{"compound": "IrPt4Pd3", "space_group": "C2/m", "system": "neutral Pd vacancy (next to 4 Pd and 8 Pt), 32-atom cell", "method": "DFT-r2SCAN", "density of states within about 0.4 eV of the Fermi energy [states/eV per atom]": 1.349}